Calculated properties

At the HSE06 hybrid DFT level, the O-N pair (O_N–N_B) in h-BN (P63/mmc) (at the measured lattice, charge 0, spin 1/2, about Cs symmetry, nucleus: B with 3 N at 1.46 to 1.48 Å, 2.49 Å from the atom with the most spin, mean of 2 alike) (remark: in a test radical the isotropic part was over 25% off the all-electron value) shows an isotropic component of the boron-11 hyperfine interaction of 11.4 MHz and an axial part b of the boron-11 hyperfine tensor (where A∥ = a + 2b) of 2.72 MHz.